Within r²SCAN, Ag4Al3 [P-1] is found to have a volume of 16.4 Å³ per atom. trigonal YZr<sub>2</sub>N<sub>3</sub> [P-3m1] was studied in r²SCAN, where its volume equals 12.8 Å³ per atom. Within r2SCAN+rVV10, Rb6CrP4 [P63mc] is found to have a volume of 33.5 Å³ per atom. Within r2SCAN+U+rVV10, monoclinic TlBaCu<sub>2</sub>Cl<sub>6</sub> [C2/c] is found to have a volume of 28.0 Å³ per atom. Sn6P2TeSe3 [C2/m] was studied in r2SCAN+rVV10, where its volume equals 25.5 Å³ per atom. Within r²SCAN, monoclinic Ca<sub>3</sub>P<sub>14</sub> [P2<sub>1</sub>/c] is found to have a volume of 22.8 Å³ per atom. Within r²SCAN, Ca13Ir2 [P-1] is found to have a volume of 38.3 Å³ per atom. cubic YScGaAl [F-43m] was studied in r²SCAN, where its volume equals 21.0 Å³ per atom. tetragonal Ba<sub>8</sub>SrMg<sub>4</sub>H [I4/m] was studied in r²SCAN, where its volume equals 45.2 Å³ per atom. LaMg2Zn3 [P6/mmm] was studied in r²SCAN, where its volume equals 20.4 Å³ per atom. cubic HfTiCoCu [F-43m] was studied in r²SCAN, where its volume equals 15.2 Å³ per atom. Within r²SCAN, BaAg2Zn2 [I4/mmm] is found to have a volume of 23.1 Å³ per atom. cubic Lu<sub>2</sub>RuRh [Fm-3m] was studied in r²SCAN, where its volume equals 18.3 Å³ per atom. Within r²SCAN, Sc2Rh3Ga [P-3m1] is found to have a volume of 15.4 Å³ per atom. tetragonal Cd<sub>2</sub>SbAt [I-42d] was studied in r2SCAN+rVV10, where its volume equals 38.3 Å³ per atom. Within r²SCAN, orthorhombic LiBaHoS<sub>3</sub> [Cmcm] is found to have a volume of 23.5 Å³ per atom. BiSb3 [R-3m] was studied in r2SCAN+rVV10, where its volume equals 32.2 Å³ per atom. hexagonal CaPt<sub>2</sub>Zn<sub>3</sub> [P6/mmm] was studied in r²SCAN, where its volume equals 17.6 Å³ per atom. Cd2PdNpO6 [C2/m] was studied in r²SCAN, where its volume equals 13.8 Å³ per atom. Within r²SCAN, δ-magnesium tetrahydridoborate is found to have a volume of 8.6 Å³ per atom. Within r2SCAN+rVV10, Rb5CuSb2 [R-3m] is found to have a volume of 38.8 Å³ per atom. Within r2SCAN+U, monoclinic Mg<sub>4</sub>Co<sub>5</sub>Te<sub>3</sub>O<sub>18</sub> [C2/c] is found to have a volume of 11.3 Å³ per atom. orthorhombic LiMnPaS<sub>4</sub> [Imma] was studied in r²SCAN, where its volume equals 22.4 Å³ per atom. Within r2SCAN+rVV10, monoclinic Na<sub>3</sub>NdPm<sub>2</sub>Te<sub>6</sub> [C2/m] is found to have a volume of 32.6 Å³ per atom.